First-principles data

We ran PBEsol on TlSbTeO₆ [P312, trigonal] and found that its elastic Debye temperature is 264.7 K.

We ran PBEsol on Ta2WMoN4 [Pmm2] and found that its elastic Debye temperature is 560.9 K.

When CsZnCdBO₃Cl₂ [R3, rhombohedral] is calculated with MACE-MPA-0+D3(BJ) (machine-learned potential), the elastic Debye temperature is 214.9 K.

We ran PBEsol on HfZr₂TiN₄ [Pmm2, orthorhombic] and found that its elastic Debye temperature is 653.7 K.

When In2AlBSb4 [P-42m] is calculated with PET-MAD-S 1.6 (machine-learned potential), the elastic Debye temperature is 249.5 K.

When ScRhZn₂ [I4/mmm, tetragonal] is calculated with PBEsol, the elastic Debye temperature is 338.1 K.

We ran PBEsol on B4Al2N3P3 [C222] and found that its elastic Debye temperature is 904.1 K.

When BaZrP2 [R-3m] is calculated with PBEsol, the elastic Debye temperature is 341.5 K.

We ran PBEsol on InBP₂ [R3m, rhombohedral] and found that its elastic Debye temperature is 397.5 K.

We ran PBEsol on Ba₂AuO₃ [Immm, orthorhombic] and found that its elastic Debye temperature is 277.1 K.

We ran LDA on Ca4N2HI [R-3m] and found that its elastic Debye temperature is 420.6 K.

We ran LDA on CsScS₂ [R-3m, rhombohedral] and found that its elastic Debye temperature is 332.7 K.

We ran PBEsol on ZnIn₂GeO₆ [R3, rhombohedral] and found that its elastic Debye temperature is 437.7 K.

When Cd₃HgZn₂Se₆ [Cm, monoclinic] is calculated with Stillinger-Weber (force field), the elastic Debye temperature is 241.7 K.

When CuCd₂GaTe₄ [I-4, tetragonal] is calculated with PBEsol, the elastic Debye temperature is 191.7 K.

We ran PBEsol on InGa₅PSb₅ [Pmm2, orthorhombic] and found that its elastic Debye temperature is 251.6 K.

When WMo2Cr [P4/mmm] is calculated with r2SCAN, the elastic Debye temperature is 436.0 K.

We ran HISS+SOC on MgInAlTe₄ [I-4, tetragonal] and found that its elastic Debye temperature is 182.6 K.

When MoIrGeSi [P4mm, tetragonal] is calculated with PBEsol, the elastic Debye temperature is 295.7 K.

When α-tin monosulfide [Pnma, orthorhombic] (at 1.5 GPa) is calculated with r2SCAN, the elastic Debye temperature is 237.3 K. In the lab, SnS (orthorhombic, Pnma) at ambient pressure shows a Debye temperature of 270 K (80 K).

We ran SevenNet-0 (machine-learned potential) on Bi2Sb4O8S [P-1] and found that its elastic Debye temperature is 172.6 K.

We ran PBEsol on Ta5Cr [C2/m] and found that its elastic Debye temperature is 260.7 K.

When Ga₄AlInN₄SbP [Cm, monoclinic] is calculated with PET-OMat-S (machine-learned potential), the elastic Debye temperature is 426.5 K.

We ran PBEsol on Li2CdCl2Br2 [Cmmm] and found that its elastic Debye temperature is 203.3 K.